Compound  Symmetry  System  Theory  Result
hexagonal RbCaAt3  #194  -  PBEsol  stiffness matrix element C44 -4.21 GPa
TlYTe2  R3m  -  PET-OMat-S (machine-learned potential)  stiffness matrix element C44 15.59 GPa; ν (Hill average) 0.287; longitudinal wave speed cL in a polycrystal 2.770 km/s; vt (polycrystal) 1.513 km/s; Debye temperature from elastic constants 152.8 K
tetragonal TiNiCuSi2  #119  -  MACE-MPA-0 (machine-learned potential)  stiffness matrix element C44 73.56 GPa; ν (Hill average) 0.315; longitudinal wave speed cL in a polycrystal 6.451 km/s; vt (polycrystal) 3.355 km/s; Debye temperature from elastic constants 471.9 K
Ag4SrP2  R-3m  -  PET-OMat-S (machine-learned potential)  stiffness matrix element C44 21.27 GPa; ν (Hill average) 0.352; longitudinal wave speed cL in a polycrystal 3.733 km/s; vt (polycrystal) 1.782 km/s; Debye temperature from elastic constants 219.3 K
trigonal Al4P3As  #156  -  SevenNet-l3i5+D3(BJ) (machine-learned potential)  stiffness matrix element C44 30.14 GPa; ν (Hill average) 0.315; theoretical Vickers hardness (Hv, empirical model) 5.698 GPa; longitudinal wave speed cL in a polycrystal 7.125 km/s; vt (polycrystal) 3.703 km/s; Debye temperature from elastic constants 448.6 K
CsKS  R-3m  -  PET-OMAD-S (machine-learned potential)  stiffness matrix element C44 9.57 GPa; ν (Hill average) 0.313; longitudinal wave speed cL in a polycrystal 3.005 km/s; vt (polycrystal) 1.569 km/s; Debye temperature from elastic constants 155.6 K
tetragonal MgWRh2  #123  -  PET-OMat-S (machine-learned potential)  stiffness matrix element C44 112.8 GPa; ν (Hill average) 0.271; longitudinal wave speed cL in a polycrystal 5.000 km/s; vt (polycrystal) 2.801 km/s; Debye temperature from elastic constants 375.6 K
HfNbTiN3  P312  -  PET-OMat-S (machine-learned potential)  stiffness matrix element C44 122.4 GPa; ν (Hill average) 0.295; longitudinal wave speed cL in a polycrystal 6.840 km/s; vt (polycrystal) 3.688 km/s; Debye temperature from elastic constants 548.1 K
trigonal Tl2Ga2STe3  #156  -  LDA  stiffness matrix element C44 8.82 GPa; ν (Hill average) 0.285
tetragonal GeSi11  #115  -  PET-OMat-S (machine-learned potential)  stiffness matrix element C44 70.56 GPa; ν (Hill average) 0.217; theoretical Vickers hardness (Hv, empirical model) 8.921 GPa; longitudinal wave speed cL in a polycrystal 7.995 km/s; vt (polycrystal) 4.807 km/s; Debye temperature from elastic constants 577.0 K
hexagonal Na2CdZnP2  #187  -  PET-OMat-S (machine-learned potential)  stiffness matrix element C44 11.64 GPa; ν (Hill average) 0.259; longitudinal wave speed cL in a polycrystal 4.158 km/s; vt (polycrystal) 2.371 km/s; Debye temperature from elastic constants 278.0 K
tetragonal Y3Au2Si  #123  -  PET-MAD-S 1.6 (machine-learned potential)  stiffness matrix element C44 25.65 GPa; ν (Hill average) 0.364; longitudinal wave speed cL in a polycrystal 3.575 km/s; vt (polycrystal) 1.654 km/s; Debye temperature from elastic constants 195.7 K
Al3As2Sb  I-4m2  -  PET-OMAD-S (machine-learned potential)  stiffness matrix element C44 42.77 GPa; ν (Hill average) 0.273; theoretical Vickers hardness (Hv, empirical model) 4.890 GPa; longitudinal wave speed cL in a polycrystal 5.138 km/s; vt (polycrystal) 2.873 km/s; Debye temperature from elastic constants 326.2 K
RhRuAl2  Fm-3m  -  r2SCAN  stiffness matrix element C44 130.4 GPa; ν (Hill average) 0.249; longitudinal wave speed cL in a polycrystal 7.014 km/s; vt (polycrystal) 4.054 km/s; Debye temperature from elastic constants 567.3 K
tetragonal MgNbNi2  #123  -  HSEsol  stiffness matrix element C44 96.12 GPa; ν (Hill average) 0.308; longitudinal wave speed cL in a polycrystal 5.609 km/s; vt (polycrystal) 2.957 km/s; Debye temperature from elastic constants 414.7 K
tetragonal Co2HfSi2  #139  at 6 GPa  PET-OMAD-S (machine-learned potential)  stiffness matrix element C44 122.0 GPa; ν (Hill average) 0.280; longitudinal wave speed cL in a polycrystal 6.295 km/s; vt (polycrystal) 3.482 km/s; Debye temperature from elastic constants 496.4 K
tetragonal LaAuZn2Ge  #107  -  PET-OMat-S (machine-learned potential)  stiffness matrix element C44 43.26 GPa; ν (Hill average) 0.316; longitudinal wave speed cL in a polycrystal 3.779 km/s; vt (polycrystal) 1.959 km/s; Debye temperature from elastic constants 238.1 K
tetragonal RbKS  #131  -  PET-OMAD-S+D3(BJ) (machine-learned potential)  stiffness matrix element C44 7.21 GPa; ν (Hill average) 0.324; longitudinal wave speed cL in a polycrystal 3.531 km/s; vt (polycrystal) 1.804 km/s; Debye temperature from elastic constants 186.8 K
rhombohedral Ti2AuC  #160  -  PET-OMAD-S (machine-learned potential)  stiffness matrix element C44 48.59 GPa; ν (Hill average) 0.333; longitudinal wave speed cL in a polycrystal 5.033 km/s; vt (polycrystal) 2.519 km/s; Debye temperature from elastic constants 353.8 K
Ag2CdGeTe4  I-4  -  PBEsol  stiffness matrix element C44 20.27 GPa; ν (Hill average) 0.358; longitudinal wave speed cL in a polycrystal 3.299 km/s; vt (polycrystal) 1.551 km/s; Debye temperature from elastic constants 165.0 K
rhombohedral In4P2AsSb  #160  -  PBEsol  stiffness matrix element C44 22.77 GPa; ν (Hill average) 0.302; theoretical Vickers hardness (Hv, empirical model) 3.837 GPa; longitudinal wave speed cL in a polycrystal 4.122 km/s; vt (polycrystal) 2.195 km/s; Debye temperature from elastic constants 239.7 K
rhombohedral Sr7CaN4  #160  -  PBEsol  stiffness matrix element C44 2.51 GPa; ν (Hill average) 0.320
trigonal LiAlS2  #164  -  PET-OMAD-S (machine-learned potential)  stiffness matrix element C44 23.88 GPa; ν (Hill average) 0.238; longitudinal wave speed cL in a polycrystal 6.712 km/s; vt (polycrystal) 3.933 km/s; Debye temperature from elastic constants 519.8 K
InGa4AlSb6  P3m1  -  MACE-MPA-0 (machine-learned potential)  stiffness matrix element C44 20.30 GPa; ν (Hill average) 0.287; theoretical Vickers hardness (Hv, empirical model) 3.562 GPa; longitudinal wave speed cL in a polycrystal 3.908 km/s; vt (polycrystal) 2.137 km/s; Debye temperature from elastic constants 226.2 K